DFT results

crystal & system & theory & remark & result \\
\hline
polar orthorhombic (Pca21) Hf0.25Zr0.75O2 with Sc on 12.5% of the cation sites and compensating vacancies on 3.12% of the O sites & stress-free, one quasi-random Zr21Hf7Sc4O62 cell, single domain, axis 1 the long one and 3 along the polarization as counted from fluorite & GGA-PBEsol & not checked against measurements & piezoelectric constant e31 1.23 C/m²; piezoelectric constant e32 -1.42 C/m²; piezoelectric constant e15 0.09 C/m²; piezoelectric constant e24 0.86 C/m² \\
polar orthorhombic (Pca21) ZrO2 with Eu on 12.5% of the cation sites and compensating vacancies on 3.12% of the O sites & stress-free, one quasi-random Zr28Eu4O62 cell, single domain, axis 1 the long one and 3 along the polarization as counted from fluorite & r²SCAN+rVV10 & not checked against measurements; a more distorted form of the stress-free polar phase is lower & piezoelectric constant e31 -0.06 C/m²; piezoelectric constant e32 -1.15 C/m²; piezoelectric constant e15 0.04 C/m²; piezoelectric constant e24 0.85 C/m² \\
polar orthorhombic (Pca21) HfO2 with Al on 9.38% of the cation sites and V on 9.38% of the cation sites & stress-free, one quasi-random Hf26Al3V3O64 cell, single domain, axis 1 the long one and 3 along the polarization as counted from fluorite & GGA-PBEsol & not checked against measurements & piezoelectric constant e31 -2.92 C/m²; piezoelectric constant e32 -1.89 C/m²; piezoelectric constant e15 -1.14 C/m²; piezoelectric constant e24 0.57 C/m² \\
Ho-substituted polar orthorhombic Hf0.5Zr0.5O2 with Ho on 12.5% of cation sites and 3.12% of the O sites vacant to compensate it & stress-free, one quasi-random Hf14Zr14Ho4O62 cell, single domain, axis 1 the long one and 3 along the polarization as counted from fluorite & GGA-PBEsol & not checked against measurements & piezoelectric constant e31 0.18 C/m²; piezoelectric constant e32 -1.02 C/m²; piezoelectric constant e15 0.24 C/m²; piezoelectric constant e24 0.78 C/m² \\
(Li, Ta)-codoped w-GaN with Li on 16.7% and Ta on 16.7% of cation sites & stress-free, one quasi-random Ga32Li8Ta8N48 cell, single domain & r²SCAN+rVV10 & not checked against measurements & piezoelectric constant e31 -0.39 C/m²; piezoelectric constant e15 -0.23 C/m²; piezoelectric constant e31,f of a clamped film -0.90 C/m² \\